Computed values

Compound & Method & Remark & Result \\
\hline
Pd/wurtzite ZnO(10-10) (single adatom, bare surface) & r2SCAN+rVV10 & - & nearest-neighbor O distance at the lowest-energy site 2.05 Å; had at the global-minimum site (zero at the clean surface's outermost atom) 1.57 Å; Bader charge at the most stable site 0.07 e; adatom local spin magnetic moment, magnitude, by Hirshfeld analysis at the energetically most favourable site 0.00 μ_B \\
a single Co adatom on Co(0001) with a quarter monolayer of O & RPBE & the added element's arrangement is assumed & shortest adatom–O bond length at the saddle point of the hop with the lowest activation energy 1.87 Å; perpendicular height at the transition state for the most favourable hop, referenced to the clean surface's highest atom 0.59 Å; Bader charge at the saddle point for the most favorable hop 0.45 e; size of the adatom's Hirshfeld spin moment at the activated state of the easiest hop 2.06 μ_B \\